First-principles data

r2SCAN run on LaPbSbO₆ in P312, +2% biaxial strain in the (11-20) plane, other dimensions held finished: mean distance to the nearest neighbour = 2.083 Å, shortest distance from Pb to its first shell of neighbours = 2.180 Å, longest distance from Pb to its first shell of neighbours = 2.198 Å
r2SCAN run on Ba₂Cu₂In in Immm, on the lattice of Ba2Ag2In finished: mean distance to the nearest neighbour = 3.029 Å, mean distance from the Cu site to its 10 nearest neighbours = 3.346 Å
r2SCAN run on Sc2O2S in P-3m1, on the lattice of Sc2O2Se finished: mean distance to the nearest neighbour = 2.265 Å, mean distance from the S site to its 18 nearest neighbours = 3.177 Å
r2SCAN run on MgZnPbSnS₄ in P2/m, +2.4% uniaxial strain along [010], other dimensions held finished: mean distance to the nearest neighbour = 2.698 Å, shortest distance from Pb to its first shell of neighbours = 2.963 Å, longest distance from Pb to its first shell of neighbours = 2.964 Å
r2SCAN run on HgZn₇Se₈ in P3m1, on the lattice of HgZn7S8 finished: mean distance to the nearest neighbour = 2.345 Å, mean distance from the Se site to its 4 nearest neighbours = 2.365 Å
PBEsol run on TaNi₅ in Cmmm, on the lattice of VNi5 finished: mean distance to the nearest neighbour = 2.429 Å, mean distance from the Ta site to its 12 nearest neighbours = 2.482 Å
PBEsol run on Sc₃Ag₂Zn in P4/mmm, on the lattice of Sc3Ni2Zn finished: mean distance to the nearest neighbour = 2.743 Å, mean distance from the Ag site to its 8 nearest neighbours = 2.783 Å
PBEsol run on Sm₂ZnAl in P4/mmm, on the lattice of Sm2ZnIn finished: mean distance to the nearest neighbour = 3.222 Å, mean distance from the Al site to its 14 nearest neighbours = 3.462 Å
r2SCAN run on SrCuAsF in P4/nmm, +3.38% shear strain between [100] and [001] finished: mean distance to the nearest neighbour = 2.441 Å, shortest distance from As to its first shell of neighbours = 2.421 Å, longest distance from As to its first shell of neighbours = 2.435 Å
r2SCAN run on MgHg₂Zn₂Te₅ in R3m, on the lattice of CdHg2Zn2Te5 finished: mean distance to the nearest neighbour = 2.730 Å, mean distance from the Mg site to its 4 nearest neighbours = 2.786 Å
HSE06 run on Sr6SnGeNF in F-43m, on the lattice of Sr6SnPbNF finished: mean distance to the nearest neighbour = 2.780 Å, mean distance from the Ge site to its 12 nearest neighbours = 3.705 Å
r²SCAN+rVV10 run on GeSb4Se7 in P-3m1, +1.5% shear strain between [1-100] and [0001] finished: mean distance to the nearest neighbour = 2.804 Å, shortest distance from Sb to its first shell of neighbours = 2.780 Å, longest distance from Sb to its first shell of neighbours = 2.999 Å
r2SCAN run on In₃Se₂S₂ in C2/m, -4.5% biaxial strain in the (001) plane, other dimensions held finished: mean distance to the nearest neighbour = 2.648 Å, shortest distance from In to its first shell of neighbours = 2.639 Å, longest distance from In to its first shell of neighbours = 2.788 Å
PBEsol run on CsSnF₂Br in Cm, +1.5% uniaxial strain along [010], other dimensions held finished: mean distance to the nearest neighbour = 2.406 Å, shortest distance from Sn to its first shell of neighbours = 2.058 Å, longest distance from Sn to its first shell of neighbours = 2.058 Å
PBEsol run on Mn₅Sn in Cmmm, on the lattice of Mn5Ge finished: mean distance to the nearest neighbour = 2.355 Å, mean distance from the Sn site to its 12 nearest neighbours = 2.591 Å
r2SCAN run on HfPbO4 in I-4m2, on the lattice of HfSnO4 finished: mean distance to the nearest neighbour = 2.044 Å, mean distance from the Pb site to its 6 nearest neighbours = 2.107 Å
r2SCAN run on TaNb2Si3C6 in P3m1, on the lattice of TaTi2Si3C6 finished: mean distance to the nearest neighbour = 1.936 Å, mean distance from the Nb site to its 4 nearest neighbours = 2.053 Å
r2SCAN run on MoIr3 in P63/mmc, +1.5% biaxial strain in the (0001) plane, other dimensions held finished: mean distance to the nearest neighbour = 2.722 Å, shortest distance from Ir to its first shell of neighbours = 2.721 Å, longest distance from Ir to its first shell of neighbours = 2.797 Å
r2SCAN run on VTl₂F₄ in I4/mmm, +2.4% biaxial strain in the (001) plane, other dimensions held finished: mean distance to the nearest neighbour = 2.305 Å, shortest distance from V to its first shell of neighbours = 2.063 Å, longest distance from V to its first shell of neighbours = 2.116 Å
r2SCAN run on Cd₂OTe in I4̄2d, +3% biaxial strain in the (001) plane, other dimensions held finished: mean distance to the nearest neighbour = 2.422 Å, shortest distance from O to its first shell of neighbours = 2.262 Å, longest distance from O to its first shell of neighbours = 2.262 Å
r2SCAN run on RbCa₂O₆At in R3̄, on the lattice of RbSr2O6At finished: mean distance to the nearest neighbour = 2.171 Å, mean distance from the Ca site to its 6 nearest neighbours = 2.426 Å
r2SCAN run on LaCoGa3 in I4mm, on the lattice of LaCoSi3 finished: mean distance to the nearest neighbour = 2.448 Å, mean distance from the Ga site to its first shell of neighbours = 2.313 Å
r2SCAN run on In2Al3As2Sb3 in R3m, on the lattice of In2Ga3As2Sb3 finished: mean distance to the nearest neighbour = 2.604 Å, mean distance from the Al site to its 4 nearest neighbours = 2.626 Å
r2SCAN run on Ga₅As₄Sb in I4̄m2, on the lattice of Al5As4Sb finished: mean distance to the nearest neighbour = 2.490 Å, mean distance from the Ga site to its 4 nearest neighbours = 2.503 Å
r2SCAN run on HfPt₃ in Pm3̄m, on the lattice of TiPt3 finished: mean distance to the nearest neighbour = 2.772 Å, mean distance from the Hf site to its 12 nearest neighbours = 2.772 Å
r2SCAN run on NaAg₄Br₅ in I4/mmm, on the lattice of NaAg4Cl5 finished: mean distance to the nearest neighbour = 2.771 Å, mean distance from the Br site to its 6 nearest neighbours = 2.778 Å
r2SCAN run on AlSc2In in Pmmm, on the lattice of MgSc2In finished: mean distance to the nearest neighbour = 3.127 Å, mean distance from the Al site to its 12 nearest neighbours = 3.160 Å
HSE06 run on MgIn₂Se₄ in I4̄2m, +1.6% biaxial strain in the (110) plane, other dimensions held finished: mean distance to the nearest neighbour = 2.606 Å, shortest distance from Mg to its first shell of neighbours = 2.603 Å, longest distance from Mg to its first shell of neighbours = 2.605 Å
HSE06 run on KIF2 in P63/mmc, +3% biaxial strain in the (10-10) plane, other dimensions held finished: mean distance to the nearest neighbour = 2.284 Å, shortest distance from K to its first shell of neighbours = 2.801 Å, longest distance from K to its first shell of neighbours = 2.846 Å
PBEsol run on SrO₂ in Cmcm, on the lattice of CaO2 finished: mean distance to the nearest neighbour = 1.771 Å, mean distance from the Sr site to its 8 nearest neighbours = 2.390 Å
PBEsol run on BaTiIrGa in F-43m finished: mean distance to the nearest neighbour = 2.909 Å, lattice constant a = 6.718 Å, mean distance from the Ba site to its 8 nearest neighbours = 2.909 Å
r2SCAN run on MgSe₂ in Pnnm, on the lattice of MgTe2 finished: mean distance to the nearest neighbour = 2.635 Å, mean distance from the Se site to its 4 nearest neighbours = 2.871 Å